With r2SCAN+U, we obtain for Zn2CoO4 (space group P4122) an rms vibrational amplitude of zinc along a single axis at T = 298 K of 0.075 angstrom, an rms vibrational amplitude of cobalt along a single axis at T = 298 K of 0.055 angstrom and an rms vibrational amplitude of oxygen along a single axis at T = 298 K of 0.072 angstrom. With r2SCAN with spin–orbit coupling, we obtain for p-type transport in Sr2CuGaO3S (space group P4/nmm, #129) (remark: The undoped crystal's own electrons and holes change the coefficient by 10 μV/K or more up to 10¹⁸ per cm³ at 900 K, and the second set's often at heavier doping and lower temperature too. Those values hang on the gap, and on giving electrons and holes the same relaxation time. r2SCAN usually makes a gap too narrow. HSE06 gives these bands a gap of 2.05 eV) a Seebeck coefficient (1e+18 cm⁻³ doping, 300 K) of 606 μV/K, a Seebeck coefficient (1e+19 cm⁻³ doping, 300 K) of 408 μV/K, a Seebeck coefficient (1e+20 cm⁻³ doping, 300 K) of 212 μV/K and a Seebeck coefficient (1e+21 cm⁻³ doping, 300 K) of 42 μV/K.